Simulation summary

Task: estimate the HSE06 result for a regular Si-O bond near the interface of orthorhombic HfO2(100) on amorphous SiO2 (0.6 Å into the amorphous SiO2 from interface 1, total charge 0, reaction: among the atoms of Si-O + H2O, a step that breaks Hf-O, Hf-O and O-H and forms Hf-O and O-H) (remark: one path at one site in one model; not checked against measurements).
Answer: reaction energy (final less initial state) 1.53 eV

Q: What does RPBE give for a Ge dangling bond (backed by two Ge and one Si) near the interface of SiO2 on relaxed Si0.25Ge0.75(001) (0.5 Å into the Si0.25Ge0.75 from interface 2, total charge 0, reaction: Ge-H + H′2 → Ge-H′ + HH′) (remark: one path at one site in one model; the same calculation in HSE06 missed its lab check)?
A: The forward barrier is 2.82 eV, the reverse barrier is 2.01 eV and the reaction energy (final less initial state) is 0.81 eV.